tetragonal AuCuPtTi (I-4m2), (100) surface plane, thickness t = 9.7 Å by PBEsol+DMFT -> largest paramagnetic-state d-shell local moment at long times 0.275 μ_B, largest instantaneous d-shell magnetic moment 1.624 μ_B, mass enhancement m*/m 1.166
tetragonal NiRh4 (I4/m) by PBEsol+DMFT -> largest paramagnetic-state d-shell local moment at long times 0.242 μ_B, largest instantaneous d-shell magnetic moment 1.310 μ_B, mass enhancement m*/m 1.402
tetragonal Co2NiW (I-4m2) by PBEsol+DMFT -> largest paramagnetic-state d-shell local moment at long times 0.401 μ_B, largest instantaneous d-shell magnetic moment 1.488 μ_B
Mn2Co21B6 (Fm-3m), Zn substituting for Co (3-fold site), 1 in 21 by PBEsol+DMFT -> largest paramagnetic-state d-shell local moment at long times 3.552 μ_B, largest instantaneous d-shell magnetic moment 3.719 μ_B
Mn3N2 (I4/mmm) by PBEsol+DMFT -> largest paramagnetic-state d-shell local moment at long times 2.869 μ_B, largest instantaneous d-shell magnetic moment 3.233 μ_B
hexagonal N6VW5 (P-6m2) by PBEsol+DMFT -> largest paramagnetic-state d-shell local moment at long times 0.169 μ_B, largest instantaneous d-shell magnetic moment 1.730 μ_B
cubic NiSc (Pm-3m) by PBEsol+DMFT -> largest paramagnetic-state d-shell local moment at long times 0.060 μ_B, largest instantaneous d-shell magnetic moment 1.004 μ_B, mass enhancement m*/m 1.159
tetragonal As2MgNi4 (P42/mnm), (001) surface plane, thickness t = 3.7 Å by PBEsol+DMFT -> largest paramagnetic-state d-shell local moment at long times 0.206 μ_B, largest instantaneous d-shell magnetic moment 0.995 μ_B, mass enhancement m*/m 1.723
M'-YTaO4 (P2/c), Cu substituting for Ta, 1 in 4 by PBEsol+DMFT -> largest paramagnetic-state d-shell local moment at long times 0.019 μ_B, largest instantaneous d-shell magnetic moment 0.934 μ_B
FePtPdCu (I-4m2), Al substituting for Pt, 1 in 8 by PBEsol+DMFT -> largest paramagnetic-state d-shell local moment at long times 2.855 μ_B, largest instantaneous d-shell magnetic moment 2.988 μ_B
cubic Mn3NSn (Pm-3m), point defect C_N, 1 out of 7 by PBEsol+DMFT -> largest paramagnetic-state d-shell local moment at long times 1.372 μ_B, largest instantaneous d-shell magnetic moment 2.356 μ_B
cubic Al8Fe5 (I-43m), point defect Pt_Fe (12-fold site), 1 out of 10 by PBEsol+DMFT -> largest paramagnetic-state d-shell local moment at long times 1.468 μ_B, largest instantaneous d-shell magnetic moment 2.121 μ_B
CuCd6InO8 (P-42m), Na substituting for Cd (site 3 of 3), 1 in 12 by PBEsol+DMFT -> largest paramagnetic-state d-shell local moment at long times 0.952 μ_B, largest instantaneous d-shell magnetic moment 0.984 μ_B
monoclinic FeNi5Pd2 (C2/m) by PBEsol+DMFT -> largest paramagnetic-state d-shell local moment at long times 2.534 μ_B, largest instantaneous d-shell magnetic moment 2.767 μ_B
Rb3CrO8 (I-42m) by PBEsol+DMFT -> largest paramagnetic-state d-shell local moment at long times 1.111 μ_B, largest instantaneous d-shell magnetic moment 1.836 μ_B
orthorhombic Co2GaY2 (Cmmm) by PBEsol+DMFT -> largest paramagnetic-state d-shell local moment at long times 0.293 μ_B, largest instantaneous d-shell magnetic moment 1.451 μ_B, mass enhancement m*/m 1.395